1. La3FeIn (space group Pm-3m): PBEsol+DMFT largest long-lived d-shell local moment in the paramagnetic state 0.239 μB, max. d-shell μ_inst 1.690 μB, quasiparticle mass renormalisation 1.137
2. Nb3Co8Ag (space group P3m1), at 12 GPa: PBEsol+DMFT largest long-lived d-shell local moment in the paramagnetic state 0.280 μB, max. d-shell μ_inst 1.745 μB, quasiparticle mass renormalisation 1.453
3. Ba2CrNbO6 (space group Fm-3m), +1.6% uniaxial strain along [111]: PBEsol+DMFT (remark: not the ground state) largest long-lived d-shell local moment in the paramagnetic state 2.888 μB, max. d-shell μ_inst 3.047 μB
4. Sr2Cu2CoO2Se2 (space group I4/mmm): PBEsol+DMFT largest long-lived d-shell local moment in the paramagnetic state 2.831 μB, max. d-shell μ_inst 2.874 μB
5. MoAlF6 (space group Fm-3m): PBEsol+DMFT largest long-lived d-shell local moment in the paramagnetic state 2.880 μB, max. d-shell μ_inst 2.961 μB
6. FePt (space group Amm2): PBEsol+DMFT largest long-lived d-shell local moment in the paramagnetic state 2.698 μB, max. d-shell μ_inst 2.894 μB
7. FeRuAu2O8 (space group I-4): PBEsol+DMFT largest long-lived d-shell local moment in the paramagnetic state 0.955 μB, max. d-shell μ_inst 1.961 μB
8. FeCoPd6 (space group P4/mmm), -0.75% biaxial strain in the (001) plane: PBEsol+DMFT largest long-lived d-shell local moment in the paramagnetic state 3.005 μB, max. d-shell μ_inst 3.117 μB
9. Pb2FeSbO6 (space group Fm-3m): PBEsol+DMFT (remark: not the ground state) largest long-lived d-shell local moment in the paramagnetic state 4.677 μB, max. d-shell μ_inst 4.708 μB
10. In2CuMnS4 (space group Fmm2): PBEsol+DMFT largest long-lived d-shell local moment in the paramagnetic state 3.959 μB, max. d-shell μ_inst 4.028 μB
11. MoRuCoAl (space group Pmmm), on the lattice of TaRuCoAl: PBEsol+DMFT largest long-lived d-shell local moment in the paramagnetic state 0.868 μB, max. d-shell μ_inst 1.785 μB, quasiparticle mass renormalisation 2.163
12. WCo7 (space group I4/mmm): PBEsol+DMFT largest long-lived d-shell local moment in the paramagnetic state 0.724 μB, max. d-shell μ_inst 1.595 μB, quasiparticle mass renormalisation 1.862
13. Fe6NiIrAl8 (space group I4/mmm): PBEsol+DMFT largest long-lived d-shell local moment in the paramagnetic state 0.570 μB, max. d-shell μ_inst 1.714 μB, quasiparticle mass renormalisation 1.657
14. SrPd4O8 (space group R-3m): PBEsol+DMFT largest long-lived d-shell local moment in the paramagnetic state 1.516 μB, max. d-shell μ_inst 1.639 μB
15. FeCoPt (space group P63/mmc), at 3 GPa: PBEsol+DMFT largest long-lived d-shell local moment in the paramagnetic state 2.494 μB, max. d-shell μ_inst 2.742 μB
16. MnFe2Al3 (space group Cmmm): PBEsol+DMFT largest long-lived d-shell local moment in the paramagnetic state 2.447 μB, max. d-shell μ_inst 2.830 μB
17. MnNi2 (space group P21/m), +1.5% uniaxial strain along [100]: PBEsol+DMFT largest long-lived d-shell local moment in the paramagnetic state 3.099 μB, max. d-shell μ_inst 3.371 μB
18. CrAlF6 (space group Fm-3m): PBEsol+DMFT largest long-lived d-shell local moment in the paramagnetic state 2.939 μB, max. d-shell μ_inst 3.019 μB
19. Co3Ir2Si5 (space group C2/m), +1.6% uniaxial strain along [100], other dimensions held: PBEsol+DMFT largest long-lived d-shell local moment in the paramagnetic state 0.227 μB, max. d-shell μ_inst 1.368 μB, quasiparticle mass renormalisation 1.237
20. HfPd8 (space group I4/mmm), +1% uniaxial strain along [001]: PBEsol+DMFT largest long-lived d-shell local moment in the paramagnetic state 0.044 μB, max. d-shell μ_inst 0.702 μB, quasiparticle mass renormalisation 1.079
21. NiCu4Ag4 (space group I4/mmm): PBEsol+DMFT largest long-lived d-shell local moment in the paramagnetic state 0.287 μB, max. d-shell μ_inst 0.978 μB, quasiparticle mass renormalisation 1.424
22. TaNi4 (space group R-3m): PBEsol+DMFT largest long-lived d-shell local moment in the paramagnetic state 0.366 μB, max. d-shell μ_inst 1.057 μB, quasiparticle mass renormalisation 2.201
23. PtFeP2 (space group P21/m): PBEsol+DMFT largest long-lived d-shell local moment in the paramagnetic state 0.295 μB, max. d-shell μ_inst 1.629 μB, quasiparticle mass renormalisation 1.325
24. Nb2Co3Al3 (space group P4mm): PBEsol+DMFT largest long-lived d-shell local moment in the paramagnetic state 0.227 μB, max. d-shell μ_inst 1.736 μB, quasiparticle mass renormalisation 1.376